Computed values

DFT-PBE run on WMoSi4 in Cmmm, neutral Si on the Mo site (Si_{Mo}), 48-atom cell, from the pure elements (remark: doubtful: it includes the strain energy of another functional's geometry) finished: formation energy = 5.7 eV